Ta14NbMo [Cmmm]
functional: DFT (r2SCAN)
abs. cross section per particle volume (small sphere in water, 400–700 nm): 17 μm²/μm³
abs. cross section per particle volume (small sphere in water, 700–1350 nm): 4.2 μm²/μm³

La$_2$Pd$_4$As$_3$P [P$\bar{4}$m2, tetragonal]
functional: DFT (r2SCAN)
abs. cross section per particle volume (small sphere in water, 400–700 nm): 17 μm²/μm³
abs. cross section per particle volume (small sphere in water, 700–1350 nm): 8.2 μm²/μm³

PtAu$_2$Zn$_8$ [C2/m, monoclinic]
functional: DFT (r2SCAN)
abs. cross section per particle volume (small sphere in water, 400–700 nm): 18 μm²/μm³
abs. cross section per particle volume (small sphere in water, 700–1350 nm): 2.5 μm²/μm³

Ni$_8$RhTe$_8$ [Fm$\bar{3}$m, cubic]
functional: DFT (r2SCAN)
abs. cross section per particle volume (small sphere in water, 400–700 nm): 24 μm²/μm³
abs. cross section per particle volume (small sphere in water, 700–1350 nm): 7.1 μm²/μm³

Ag7Zn2Al2 [Imm2]
functional: DFT (r2SCAN)
abs. cross section per particle volume (small sphere in water, 400–700 nm): 17 μm²/μm³
abs. cross section per particle volume (small sphere in water, 700–1350 nm): 2.7 μm²/μm³

BiPtTeO6 [P-31c]
functional: DFT (r2SCAN)
abs. cross section per particle volume (small sphere in water, 400–700 nm): 5.8 μm²/μm³
abs. cross section per particle volume (small sphere in water, 700–1350 nm): 14 μm²/μm³

ScFe$_4$In [F$\bar{4}$3m, cubic]
functional: DFT (r2SCAN)
abs. cross section per particle volume (small sphere in water, 400–700 nm): 17 μm²/μm³
abs. cross section per particle volume (small sphere in water, 700–1350 nm): 5.7 μm²/μm³

PtTe5 [P2/m]
functional: r2SCAN+rVV10
abs. cross section per particle volume (small sphere in water, 400–700 nm): 12 μm²/μm³
abs. cross section per particle volume (small sphere in water, 700–1350 nm): 2.1 μm²/μm³

Na2BaCd2Sn2 [R-3m]
functional: DFT (r2SCAN)
abs. cross section per particle volume (small sphere in water, 400–700 nm): 12 μm²/μm³
abs. cross section per particle volume (small sphere in water, 700–1350 nm): 3.8 μm²/μm³

Rh$_2$Pt$_3$Cu [P4/mmm, tetragonal]
functional: DFT (r2SCAN)
abs. cross section per particle volume (small sphere in water, 400–700 nm): 10 μm²/μm³
abs. cross section per particle volume (small sphere in water, 700–1350 nm): 2.0 μm²/μm³

VPdPt2 [P4/mmm]
functional: DFT (r2SCAN)
abs. cross section per particle volume (small sphere in water, 400–700 nm): 8.2 μm²/μm³
abs. cross section per particle volume (small sphere in water, 700–1350 nm): 3.3 μm²/μm³

Sn$_3$AsSe$_2$ [I4/mmm, tetragonal]
functional: r2SCAN+rVV10
abs. cross section per particle volume (small sphere in water, 400–700 nm): 9.2 μm²/μm³
abs. cross section per particle volume (small sphere in water, 700–1350 nm): 3.2 μm²/μm³

Sr$_2$LaAl$_2$O$_7$ [I4/mmm, tetragonal]
functional: DFT (r2SCAN)
abs. cross section per particle volume (small sphere in water, 400–700 nm): 3.2 μm²/μm³
abs. cross section per particle volume (small sphere in water, 700–1350 nm): 14 μm²/μm³

ScHf$_3$Cu$_2$ [P4mm, tetragonal]
functional: DFT (r2SCAN)
abs. cross section per particle volume (small sphere in water, 400–700 nm): 14 μm²/μm³
abs. cross section per particle volume (small sphere in water, 700–1350 nm): 5.1 μm²/μm³

Ba$_4$PtAg [P4/mmm, tetragonal]
functional: DFT (r2SCAN)
abs. cross section per particle volume (small sphere in water, 400–700 nm): 34 μm²/μm³
abs. cross section per particle volume (small sphere in water, 700–1350 nm): 7.4 μm²/μm³

Sc2Ni3Si5 [Cmc21]
functional: DFT (r2SCAN)
abs. cross section per particle volume (small sphere in water, 400–700 nm): 10 μm²/μm³
abs. cross section per particle volume (small sphere in water, 700–1350 nm): 4.0 μm²/μm³